DFT results

At the r²SCAN+SOC level, Ti6MoCu in Cmmm shows a computed energy band gap of 0.0 eV.
According to vdW-DF2, Ta2Re4Mo in C2/m has a volume of 17 Å^3/atom.
At the SCAN level, MgIr2Ga2 in P4/mbm (remark: doubtful: it includes the strain energy of another functional's geometry) shows a heat of formation of -0.5 eV atom⁻¹.
At the PBEsol level, BeAg2GeS4 in I-42m shows a lowest zone-center optical phonon frequency (negative if imaginary) of 51.92 cm^-1.
According to PBEsol, Lu2ScO2 in I4/mmm has a lowest zone-center optical phonon frequency (negative if imaginary) of 77.41 cm^-1.
At the PET-OMat-S (machine-learned potential) level, TaRh in P4/nmm shows an elastic constant C44 of 81.36 GPa and a Poisson's ratio (Voigt–Reuss–Hill average) of 0.373.
According to HSE06, Y3AsO6 in R-3 has a computed energy band gap of 3.8 eV.
At the HSE06 level, BaCuSbTe3 in P21/m shows an a-axis lattice constant of 9.440 Å, a lattice constant b of 4.418 Å, a unit-cell edge length c of 9.735 Å, a volumetric mass density of 5.952 g/cm3, an average distance from each atom to its closest neighbor of 2.923 Å and a conventional unit cell angle β of 104.2 degrees.